DFT results

compound & space group & system & functional & remark & result \\
\hline
Ti3ReNi2 & P4/mmm & -1.5% uniaxial strain along [100] & DFT-PBEsol & - & lowest Γ-point phonon frequency excluding acoustic modes (imaginary reported as negative) 100.7 1/cm \\
Mn3RuSn8 & P422 & - & DFT-r2SCAN & - & formation energy 0.0 eV/atom \\
YFCl2 & C2/c & - & DFT-PBEsol & - & static dielectric constant ε0 11 \\
Ag2PtCuAl2 & C2 & - & SOGGA11 & - & average DOS within approximately ±0.2 eV of the Fermi level 0.363 states/eV per atom \\
ScAlRh2 & Fm-3m & on the lattice of ScZrRh2 & DFT-r2SCAN & without LO-TO splitting & highest phonon wavenumber at q = 0 (without LO–TO splitting) 229 1/cm \\
Ba2MgCdZn2Se6 & C2/m & +1.6% biaxial strain in the (010) plane & DFT-PBEsol & - & mean atomic volume 26 Å³/atom \\
Ga3NAs2 & P3m1 & +2.4% biaxial strain in the (10-10) plane & MACE-MPA-0 (machine-learned potential) & - & lowest Γ-point phonon frequency excluding acoustic modes (imaginary reported as negative) 55.55 1/cm \\
Ti5MoSi2 & P-4m2 & - & OFR2 & doubtful: it includes the strain energy of another functional's geometry & formation energy -0.5 eV/atom \\
Cu2SnTe3 & Imm2 & +3% biaxial strain in the (010) plane & DFT-PBEsol & without LO-TO splitting & highest phonon wavenumber at q = 0 (without LO–TO splitting) 176 1/cm \\
K2AgNbO4 & I-4 & - & MACE-MPA-0 (machine-learned potential) & - & Hill shear modulus 11.96 GPa; E_VRH 32.44 GPa; second-order elastic constant C11 55.36 GPa; second-order elastic constant C12 27.89 GPa; second-order elastic constant C13 33.12 GPa; second-order elastic constant C33 41.38 GPa \\
MnFe2ZnN & P4/mmm & - & DFT-r2SCAN & - & lowest Γ-point phonon frequency excluding acoustic modes (imaginary reported as negative) 146.5 1/cm \\
La2YAlN & P4/mmm & - & DFT-PBEsol & - & bulk modulus B 78 GPa \\
VFe2 & I4/mmm & - & MACE-MPA-0 (machine-learned potential) & - & mean atomic volume 12 Å³/atom \\
GaAlBAs3 & P3m1 & -1.5% biaxial strain in the (0001) plane & SOGGA11 & - & strain-induced change in total energy 5.046 meV/atom; direction-averaged in-plane stress σip (positive for tension) -2.721 GPa \\
InS & C2/m & - & r2SCAN+D3(BJ) & - & lowest Γ-point phonon frequency excluding acoustic modes (imaginary reported as negative) 45.41 1/cm \\
NiCuAl2 & Cm & - & DFT (LDA) & doubtful: it includes the strain energy of another functional's geometry & formation energy -0.4 eV/atom \\
Rb3TlSi2Se6 & P1 & - & DFT-PBEsol & - & transverse acoustic velocity vT in polycrystalline form 1.180 km s⁻¹; ΘD (elastic) 123.8 K \\
RbKSe & Pnma & - & r2SCAN+D3(BJ)-ATM & - & formation energy -1.3 eV/atom \\
InAl6P6As & R3m & - & DFT (LDA) & doubtful: it includes the strain energy of another functional's geometry & formation energy -0.5 eV/atom \\
CsLiCdO2 & C2/m & - & MACE-MPA-0 (machine-learned potential) & - & formation energy -1.4 eV/atom \\
Zn2ZrTiO6 & R3 & - & PBE0+SOC & - & calculated Eg 5.7 eV \\
Mg2ZrO4 & Pbam & - & DFT-r2SCAN & - & static dielectric constant ε0 17 \\
CsRbSbF5 & Amm2 & - & DFT-PBEsol & - & calculated Eg 4.7 eV \\
CaLaAl2Si2 & P-3m1 & - & DFT-HSE06 & - & average DOS within approximately ±0.2 eV of the Fermi level 0.390 states/eV per atom; Hill shear modulus 50.16 GPa; E_VRH 120.5 GPa; second-order elastic constant C11 171.3 GPa; second-order elastic constant C12 50.68 GPa; second-order elastic constant C13 35.68 GPa \\